Ac2GeCl2 (space group P-3m1, No. 164)
functional: r2SCAN+rVV10
V/N: 31.4 Å³/atom

RbK2Zn2F7 (space group I4/mmm)
functional: r2SCAN shifted to the HSE06 gap
static index of refraction (electronic only): 1.47
ε∞: 2.15
n(589 nm): 1.47
double refraction at long wavelengths: 0.001
refractive-index anisotropy at 589 nm: 0.001
reciprocal dispersive power: 95

La3AmZr4O14 (space group R-3m)
functional: r²SCAN
shortest Zr–O distance: 2.10 Å
shortest Am–O distance: 2.28 Å
shortest La–O distance: 2.35 Å

BaAgPuTe3 (space group Cmcm)
functional: r2SCAN+rVV10
effective mass of electrons along the crystallographic c axis: 3.9 m_e
a-axis electron effective mass: 7.3 m_e

ScZrCu4Al2 (space group P4/mmm, No. 123)
functional: r²SCAN
3d-projected local density of states at the Fermi level per eV per scandium atom: 0.37
4d-projected local density of states at the Fermi level per eV per zirconium atom: 0.46
3d-projected local density of states at the Fermi level per eV per copper atom: 0.060
3p-projected local density of states at the Fermi level per eV per aluminum atom: 0.20

NbNi2TeSe2 (space group P21/m, No. 11)
functional: r2SCAN+rVV10
unscreened Drude plasma frequency ħω_p: 1.93 eV
smallest principal Drude plasma energy ħω_p: 0.59 eV
lowest plasmon excitation energy: 19.04 eV
solar absorptance of an opaque sample: 58 %
daylight transmittance of a 10 nm film: 29 %
hyperbolic window width: 0.00 eV

Li3Co4O8 (space group R-3m, No. 166)
functional: r2SCAN+U
DOS effective mass md* of the conduction band: 7.8 m_e
conduction-band effective DOS at 300 K: 5.5e+20 cm⁻³
gap to the next-higher conduction band in the same spin channel: 0.42 eV
effective mass (holes): 4.6 m_e
effective hole mass for density of states calculations: 8.0 m_e
VB effective density of states at 300 K: 5.7e+20 cm⁻³

Ce3Pu2O9 (space group I-4m2)
functional: r²SCAN
shortest Pu–O distance: 2.20 Å
shortest Ce–O distance: 2.29 Å